Simulation summary

compound, symmetry, system, theory, remark, result
(0 1 0) GaAc2N3 surface, C2/c, against: GaN, band alignment in DD-RSH-CAM (as a correction to r2SCAN+rVV10), about 1.3 eV more on a face of like energy, barrier for holes from GaN by DD-RSH-CAM -4.07 eV; limiting barrier from GaN by DD-RSH-CAM -4.07 eV
(0001) Hf2Pb2Ge11O30 surface, P-31m, against: GaN, band alignment in DD-RSH-CAM (as a correction to r2SCAN+rVV10), about 1.6 eV less on a face of like energy, barrier for holes from GaN by DD-RSH-CAM 5.07 eV